{"compound": "gaseous HfH4⁺", "system": "doublet, rearranged, cation of: hafnium tetrahydride", "method": "ωB97X-D3(BJ)", "closest Hf-H distance [Å]": 1.799}
{"compound": "gaseous HfH3(SH)⁺", "system": "doublet, rearranged, cation of: trihydrido(sulfanyl)hafnium", "method": "ωB97X-D3(BJ)", "closest Hf-H distance [Å]": 1.794, "distance between Hf and S [Å]": 2.323}